Relaxed structures from a DFT study of a free-standing 1.2 nm thick (10-10) film of TaSi2 (P6222); 17 atomic layers, both faces Si-terminated and cut 0.66 Å above the next Si layer

They can include metastable forms, forms that only their symmetry keeps from distorting, and reference structures, such as a clean host or a free molecule. Many lattices were held, and may come from another functional.

A film (18 Si and 8 Ta atoms), relaxed in PBEsol:
26
Lattice="4.7827 0 0 0 6.5561 0 0 0 26.1" pbc="T T F"
Si 1.344 3.05 7.729
Si 3.439 5.691 7.729
Si 0 1.093 8.259
Ta 3.639 3.305 8.927
Ta 1.144 5.436 8.927
Si 2.391 1.093 9.597
Si 1.261 3.262 10.331
Si 3.521 5.479 10.331
Ta 0 1.093 11.021
Si 3.538 3.271 11.621
Si 1.244 5.47 11.621
Si 2.391 1.093 12.304
Ta 1.196 3.295 13.05
Ta 3.587 5.446 13.05
Si 0 1.093 13.796
Si 3.636 3.271 14.479
Si 1.147 5.47 14.479
Ta 2.391 1.093 15.079
Si 1.13 3.262 15.769
Si 3.653 5.479 15.769
Si 0 1.093 16.503
Ta 3.535 3.305 17.173
Ta 1.247 5.436 17.173
Si 2.391 1.093 17.841
Si 1.047 3.05 18.371
Si 3.735 5.691 18.371

A film (18 Si and 8 Ta atoms), relaxed in r2SCAN:
26
Lattice="4.7827 0 0 0 6.5561 0 0 0 26.1" pbc="T T F"
Si 1.336 3.025 7.711
Si 3.447 5.716 7.711
Si 0 1.093 8.251
Ta 3.633 3.311 8.911
Ta 1.15 5.43 8.911
Si 2.391 1.093 9.587
Si 1.262 3.26 10.318
Si 3.52 5.482 10.318
Ta 0 1.093 11.015
Si 3.528 3.27 11.607
Si 1.255 5.471 11.607
Si 2.391 1.093 12.296
Ta 1.196 3.298 13.05
Ta 3.587 5.443 13.05
Si 0 1.093 13.804
Si 3.646 3.27 14.493
Si 1.137 5.471 14.493
Ta 2.391 1.093 15.085
Si 1.129 3.26 15.782
Si 3.654 5.482 15.782
Si 0 1.093 16.513
Ta 3.542 3.311 17.189
Ta 1.241 5.43 17.189
Si 2.391 1.093 17.849
Si 1.056 3.025 18.389
Si 3.727 5.716 18.389
